Simulation summary

At the r2SCAN+rVV10 level, a free-standing Hf0.5Zr0.5O2 slab (parent phase: non-polar orthorhombic Pbcn, orientation: (110), cation layers: 4) (Miller indices referred to a 5.0 × 5.7 × 5.2 Å cell, alternating Hf and Zr planes, 2 H2O adsorbed per 39 Å² cell on each surface) (remark: not checked against measurements) shows an energy above the monoclinic bulk (space group P21/c), with H2O referenced to the free molecule at 0 K of 156.8 meV per cation and a relative energy of the parent bulk polymorph, referenced to bulk monoclinic P21/c of 131.8 meV per cation. According to r2SCAN on r2SCAN+rVV10 geometries, a free-standing (011) slab of polar orthorhombic (Pca21) ZrO2 with 8 cation layers (P ∥ c, 3 H2O(ads) per face and 1 H⁺ transferred (+ face → − face) per 38 Å² cell) (remark: not checked against measurements) has an energy above the monoclinic bulk (space group P21/c), with H2O referenced to the free molecule at 0 K of -0.4 meV per cation.